AlPOTe2Se (P1) was studied in PBEsol+D3(BJ), where its hole effective mass (harmonic mean over directions) equals 1.167 m_e. Within r²SCAN, orthorhombic Mg5SSe4 (Immm) is found to have a hole effective mass (harmonic mean over directions) of 0.604 m_e.